DFT results

Calculations on the (100) surface of rutile WO2 in P42/mnm (10.0 Å film) with AM05 yield a specific surface energy of 1.68 J/m2.